Formula	Space group	Case	experimental value	Method	Remark	Result
Li₂Cd₃SnP₄	I4̄2m	-	-	DD-r2SCANH with spin-orbit coupling	-	computed band gap Eg 1.13 eV
Rb2Hg2PdI8	C2/m	-	-	r2SCAN+rVV10	-	magnetization M 0.00 μB per atom
BaLa₂Cu₂O₇	I4/mmm	(103) facet	-	r²SCAN	-	surface energy γ 1.16 J m⁻²
KRhSe₂	R3̄m	-	-	HSE06	-	atomic volume 22.8 A^3/atom
Fe₂PdAu	P4mm	-	-	r²SCAN	-	heat of formation -0.05 eV atom⁻¹
Sr₇Mg₅Cd₁₂SbAs₁₅	P3m1	element: Mg	-	a learned potential, harmonic, on a structure that the potential relaxed and DFT didn't	-	lowest Γ-point optical phonon frequency from a machine-learned potential (negative if imaginary) 36 cm⁻¹; ω_max(Γ) (MLIP, no LO-TO splitting) 267 cm⁻¹; lowest phonon frequency at cell-doubling wavevectors from a machine-learning potential (negative if imaginary) 24 cm⁻¹; largest imaginary phonon frequency from a machine-learning potential (given as negative, 0 if none) 0 cm⁻¹; highest phonon wavenumber calculated with a machine-learning force field 267 cm⁻¹; ⟨ωph⟩ (ML potential) 133 cm⁻¹
Be2SiO4	R-3	-	density 2.98 g/cm³ (phenacite)	r²SCAN	-	ρ_calc 2.97 g/cm3; energy relative to competing phases -15 meV/atom; atomisation energy per atom 6.39 eV atom⁻¹
HfGe₂O₆	C2/c	(100) facet	-	HSE06, as a correction to r2SCAN+rVV10	about 0.7 eV less on a face of like energy	ionization potential from the HSE06 hybrid functional 9.19 eV; HSE06 electron affinity 3.26 eV
ScCo₇Ga₁₆	I4/mmm	-	-	r²SCAN	-	atomic volume 15.6 A^3/atom
Sr₂Sn	P6̄2m	-	-	HSE06	-	computed band gap Eg 0.06 eV
PbHf₃O₈	P2	-	-	r²SCAN	-	ρ_calc 9.57 g/cm3; energy relative to competing phases 35 meV/atom; atomisation energy per atom 6.78 eV atom⁻¹
TiCoP	Pnma	(013) surface, no spin	-	r²SCAN	-	surface energy γ 2.43 J m⁻²
Na₂ZnSe₂	Ibam	(101) facet	-	r²SCAN	-	surface energy γ 0.37 J m⁻²
Mg12Zn3RhTe16	I-43m	-	-	r2SCAN+rVV10	-	ρ_calc 4.26 g/cm3; energy relative to competing phases 80 meV/atom; atomisation energy per atom 3.09 eV atom⁻¹
Pt2Sc2O7	Fd-3m	-	-	r²SCAN	-	atomic volume 10.9 A^3/atom
Ba₇Nb₂O₁₂	R32	-	-	r²SCAN	-	magnetization M 0.00 μB per atom
PdSn₂	I4₁/acd	(114) facet	-	r²SCAN	-	surface energy γ 0.67 J m⁻²
W₁₀Ge₁₀Si₉	C2/m	-	-	r²SCAN	-	atomic volume 15.1 A^3/atom
NaBa₂AlO₄	Cmc2₁	-	-	r²SCAN	-	magnetization M 0.00 μB per atom
FeHf2N4	Cmcm	-	-	r²SCAN	-	largest atom-resolved magnetic moment 2.73 Bohr magnetons; spontaneous magnetization 0.00 T; FM stabilisation energy against the most favourable competing order -161 meV per magnetic atom
Li₂C₂	Cmce	-	-	HSE06	-	computed band gap Eg 4.65 eV
Zr₂NiSi₄SbTe	Cmmm	(010) facet	-	r²SCAN	-	r2SCAN energy change on adsorption of H₂O without dissociation -0.16 eV
ordered Cd₀.₇₅Zn₀.₂₅O	R32	-	-	DD-RSH-CAM with spin-orbit coupling	-	computed DD-RSH-CAM direct–fundamental gap difference Eg,dir − Eg 0.00 eV
Pt₂Ge₅	C2/c	(401̄) facet	-	r²SCAN	perhaps lowered by a distortion	surface energy γ 0.70 J m⁻²